Computed values

Si(100)-(2×1), with one H on each dimer atom, etch step (*Si)2(*SiH)Si(OH) + H2O(g) + NH3(g) → (*Si)2Si(OH)2 + *SiH2 + NH3(g) (H2O breaking the Si-Si dimer bond, with NH3 as the proton's relay), 1.18 nm² cell by HSE06-D3(BJ)//r2SCAN+rVV10 (remark: r2SCAN+rVV10 missed its lab check on barriers; a higher saddle may lie on the way; a lower path may exist; the saddle covers only part of the step) => Ea from the adsorbed state 0.87 eV, ETS − E_separated reactants -0.06 eV, energy barrier of the back reaction from the adsorbed products 1.50 eV